First-principles data

* (110)-oriented orthorhombic Ti2Ge3 surface [Cmce, #64]: DFT (r2SCAN) surface energy σ 1.3 J m-2
* rhombohedral Al3ZnPd4 [R3, #146]: DFT (r2SCAN) product of bulk resistivity and electron mean free path 10.9 10⁻¹⁶ Ω m², ρλ figure of merit along the optimum axis 10.8 10⁻¹⁶ Ω m², worst-axis ρλ product 11.2 10⁻¹⁶ Ω m², majority-minus-minority spin polarisation of the current 0.00 %
* MgCrF6 [R-3]: r²SCAN+U Λ_50 (r2SCAN+U phonon BTE, 300 K) 18.1 nm, Γ_4ph/Γ_total of heat-carrying phonons at 300 K (r2SCAN+U, BTE) 12.5 %
* rhombohedral Sc8C3N [R-3m, #166]: DFT (r2SCAN) magnetization M 0.0 μB/atom
* hexagonal Zr5Sb3O [P6_3/mcm, #193]: DFT (r2SCAN) ΔE_f -1.2 eV per atom
* orthorhombic Ga2PbTe2Se2 [Cccm, #66]: r²SCAN+rVV10 ΔE_f -0.5 eV per atom
* tetragonal Co2HoGe2 [I4/mmm, #139]: DFT (PBEsol) (remark: 4f levels left out) calculated band gap 0.0 eV
* rhombohedral Ir3Ho4 [R-3m, #166]: r²SCAN+D4 shear modulus G 48 GPa, Young's modulus of elasticity 128 GPa
* cubic ZnPd7 [Fm-3m, #225]: DFT (r2SCAN) (remark: the magnetic order is undecided) magnetization M 0.1 μB/atom
* tetragonal NbHf4C4 [I4/m, #87]: DFT (r2SCAN) shear modulus G 142 GPa, Young's modulus of elasticity 348 GPa
* calcite-type vanadium borate: Boltzmann equation in r²SCAN+U r2SCAN+U average phonon linewidth-to-frequency ratio at 300 K 0.6 %
* trigonal NbAl3Sr3Si2O14 [P321, #150]: Boltzmann equation in the hybrid HSE06 relative coherence contribution to the lattice thermal conductivity at 300 K (BTE, HSE06) 23.16 %, κ_L,max/κ_L,min at 300 K (HSE06, BTE) 1.45, lattice thermal conductivity along the least conductive direction at 300 K (BTE, HSE06) 2.16 W/(m K), mean relative phonon linewidth at 300 K (HSE06) 2.3 %, average lattice thermal conductivity at 300 K from the Boltzmann transport equation (HSE06) 2.49 W/(m K)